First-principles data

Task: estimate the HSE result for interstitial O in amorphous In-Ga-Zn oxide (In:Ga:Zn = 3:2:1) (at a site where it rests at charge 0 as a peroxide ion, with O bonded to In at 2.11 Å, In at 2.34 Å, In at 2.56 Å, and O bonded to In at 2.17 Å, In at 2.26 Å, In at 2.31 Å, Fermi level at the conduction band minimum, against ½O2) (remark: a learned potential made the glass; not checked against measurements, and a related check on crystals missed; a single hole may be bound too weakly; one site in one model; includes a lasting rearrangement of the glass).
Answer: formation energy in charge state -1 0.40 eV

Task: estimate the r²SCAN result for a near-interface V_Si at the polar faces of 4H-SiC under nitrided SiO2 (3.2 Å from interface 1 into the 4H-SiC, Si-face (0001) 4H-SiC in contact with nitrided SiO2) (remark: one site in one model; the defect moves or rebonds away from this site; a broken-symmetry spin state; the same calculation in HSE06 missed its lab check).
Answer: (0/-2) charge transition level above the VBM of 4H-SiC 1.48 eV

Task: estimate the RPBE on r²SCAN geometries result for a Fe interstitial defect in WC [#187] (remark: not checked against measurements).
Answer: E_sol(Fe) vs. bulk Fe 6.00 eV

Q: What does LAK with a full core hole on r²SCAN geometries give for an O atom (of a hydroxyl; neighbours Ga at 2.11 Å (which has 6 O), In at 2.27 Å (6 O), In at 2.57 Å (6 O); H at 0.974 Å; 0.97 Å from the defect) at interstitial H (charge +1; as a hydroxyl; nearest metals Ga at 2.4 Å, In at 2.6 Å, In at 2.7 Å, In at 2.8 Å and In at 3.1 Å) in amorphous In-Ga mixed oxide with a molar In-to-Ga ratio of 3:1 (remark: such values missed their lab check; a learned potential made the glass)?
A: The chemical shift of the O K absorption edge onset vs. the same atom with the defect absent is 1.81 eV and the O K-edge XAS spectral centroid relative to that of the same atom in the absence of the defect is 0.79 eV.

Q: What does PBEsol on HSE06 geometries give for F on O's site next to F on O's site in rutile TiO2 [P42/mnm] (charge 0, spin 1, about C2 symmetry, nucleus: O with 3 Ti at 1.87 to 2.02 Å, 2.02 Å from the atom with the most spin, mean of 2 alike)?
A: The a_iso(¹⁷O) is 2.01 MHz, the ¹⁷O dipolar hyperfine coupling T (A∥ = a_iso + 2T) is -0.82 MHz and the Voronoi atomic spin population ρ is 0.010 electrons.

Q: What does HSE06 on r²SCAN geometries give for an O atom (bonded to 2 Ga and 1 Zn; 3.12 Å from the defect) at interstitial H (charge -1; as H on metal; nearest metals Ga at 1.5 Å, Zn at 2.2 Å, Ga at 2.7 Å, Ga at 3.0 Å and Ga at 3.3 Å) in amorphous Ga-Zn oxide (Ga:Zn = 5:1) (remark: such values missed their lab check; a learned potential made the glass; usually not the lowest form at this charge; includes a lasting rearrangement of the glass)?
A: The ¹⁷O quadrupole coupling C_Q (eQV_zz/h) is 4.87 MHz.

Q: What does PBEsol on rescaled r²SCAN geometries give for an unsupported Ø 0.65 nm nanowire with [110] axial orientation, made of Pt2Si [#139] (longitudinal transport at 300 K, one 12-atom Pt8Si4 unit per period) (remark: not checked against measurements; partly reconstructed from the ideal cut)?
A: The ballistic conductance at -0.2 eV relative to the Fermi level is 2.15 G₀, the ballistic conductance at -0.1 eV relative to the Fermi level is 2.59 G₀, the ballistic conductance at +0.1 eV relative to the Fermi level is 2.30 G₀ and the ballistic conductance at +0.2 eV relative to the Fermi level is 2.96 G₀.

Q: What does optB88-vdW//rev-vdW-DF2 give for the reaction TaH(NH2)Cp2* + H* → Ta(NH2)Cp2* + H2* on N-terminated ε-TaN(10-11) (remark: the same calculation in rev-vdW-DF2 missed its lab check; an adsorbate's ring lies on the surface, and has nearly left its metal; the path's real top is probably higher; only an estimate, as no saddle converged; a reactant or product has no intact minimum)?
A: The E_a relative to separately adsorbed reactants is 1.48 eV.

Task: estimate the transition-state theory with Eckart tunneling on CCSD(T)//ωB97X-D3(BJ) result for the formation of SiH2(CH3)(N(CH3)2) and AlH2(CH3) by gas-phase ligand metathesis of SiH(CH3)2(N(CH3)2) with AlH3 (remark: not checked against measurements).
Answer: log10 of the high-pressure-limit rate constant (cm³ molecule⁻¹ s⁻¹) at 100 °C -23.1, log10 of the high-pressure-limit rate constant (cm³ molecule⁻¹ s⁻¹) at 200 °C -21.3, log10 of the high-pressure-limit rate constant (cm³ molecule⁻¹ s⁻¹) at 300 °C -20.2 and log10 of the high-pressure-limit rate constant (cm³ molecule⁻¹ s⁻¹) at 400 °C -19.3

Task: estimate the rev-vdW-DF2//r²SCAN+rVV10 result for the reaction Al(C2H5)* + F* + C2H6(g) → Al(C2H5)2* + HF(g) at a top Al atom (originally bonded to 6 F) on α-AlF3(01-12) at the hexacoordinated surface site (surface unit cell of 1.92 nm²) (remark: not checked against measurements; a state may be metastable).
Answer: ligand-uptake reaction energy 3.29 eV

Task: estimate the transition-state theory on HSE06//r²SCAN+rVV10 with r²SCAN+rVV10's prefactor result for a single F adatom on bare MgO(100) (remark: the same calculation in r2SCAN+rVV10 missed its lab check on barriers; only a scale, as the barrier is under 3 kT).
Answer: single-path hopping rate in the most favourable direction at 25 °C 2.6e+12 s⁻¹, single-path hopping rate in the most favourable direction at 100 °C 2.8e+12 s⁻¹, single-path hopping rate in the most favourable direction at 250 °C 3e+12 s⁻¹ and single-path hopping rate in the most favourable direction at 400 °C 3.1e+12 s⁻¹

Q: What does CCSD(T)//ωB97X-D3(BJ) give for the metathesis reaction Ti(CH3)Cl3 + AlH(CH3)2 → TiHCl3 + Al(CH3)3 in the gas phase (remark: not checked against measurements; its basis overbinds saddles with such heavy atoms, so the barrier is probably too low)?
A: The relative enthalpy ΔH of the singlet TS in step 1 of 2 at 298 K (separated reactants as zero) is -8.4 kJ/mol.